First-principles data

crystal  case  functional  remark  atomic s spin population ρs in the PAW sphere [electrons]  np↑ − np↓ within the atomic PAW sphere [electrons]  atomic d spin population ρd within the PAW radius [electrons]
a-InGaZnO4 at a low density of 4.75 g/cm³  Zn atom (neighbours O at 1.89, 2.02 and 2.11 Å; H at 1.75 Å; nearest metal Ga at 2.82 Å; 1.71 Å from the defect) at an O vacancy holding one H (charge 0; as H on metal; the missing O was bonded to 1 In, 1 Ga and 1 Zn; nearest metals Zn at 1.7 Å, Ga at 1.9 Å, In at 2.8 Å, Ga at 3.2 Å and Zn at 3.7 Å)  LAK on r2SCAN geometries  a learned potential made the glass; it may ionize in a larger cell; this form is never the stable one in HSE06  0.014  0.013  0.006